Calculated properties

Crystal, Case, Functional, Remark, H − H(separated reactants) at 298 K [kJ/mol]
initial complex formed between ZrCl4 and PH3 in the gas phase before protolytic cleavage to Zr(PH2)Cl3 and HCl, singlet, PW6B95-D3(BJ)//ωB97X-D3(BJ), not checked against measurements, -39.2
initial complex formed between MoOCl3 and HCOOH in the gas phase before protolytic cleavage to MoO(HCOO)Cl2 and HCl, doublet, r2SCAN-D4//ωB97X-D3(BJ), not checked against measurements, -88.4
pre-reaction complex of the gas-phase ligand exchange RuO(CH3)2F2 + Al(CH3)3 → RuO(CH3)3F + Al(CH3)2F, singlet, PBE0-D3(BJ)//ωB97X-D3(BJ), not checked against measurements, -51.1
post-reaction complex of the abstraction InCl3 + GeH3 → InCl2 + GeH3Cl in the gas phase, doublet, PW6B95-D3(BJ)//ωB97X-D3(BJ), not checked against measurements, -93.3